First-principles data

a shorted FeCAP made of (001)-oriented Pca21 Hf0.5Zr0.5O2 and W(110) electrodes (8 cation planes thick, ordered alloy, bcc W strained to fit the film, abrupt single-domain model, polarization counted from cubic fluorite, with 1/2 O removed and 1/2 N added for each outermost cation at its top interface, polarized away from the top interface, at the interface that the polarization points toward) was studied in r²SCAN+rVV10 (remark: not checked against measurements), where its interfacial O–W contact density (O in the film, W in the electrode) equals 8.8 per nm², its minimum O(film)–W(electrode) interatomic distance d_min equals 2.02 Å, its avg. contact length, film O to electrode W equals 2.09 Å, its interfacial Zr–W contact density (Zr in the film, W in the electrode) equals 15.1 per nm², its minimum Zr(film)–W(electrode) interatomic distance d_min equals 2.82 Å and its avg. contact length, film Zr to electrode W equals 3.26 Å.